Simulation summary

Compound; Symmetry; System; Theory; Remark; Relaxation volume ΔV_rel of the 0 charge state [Å³]; dE_f/dε for biaxial strain in the (001) plane, tension positive, q = 0 [meV/%]; Rate of change of the formation energy with uniaxial-stress tensile strain along [100], q = 0, lowest value over orientations [meV/%]; Strain derivative of the defect formation energy for uniaxial stress along [100] (tensile strain positive), charge state 0, maximum over defect orientations [meV/%]
wurtzite AlN; P63mc; N-site S (S_N), energetically preferred configuration in each charge state; DD-r2SCAN; not checked against measurements; 14.4; -249; -94; -79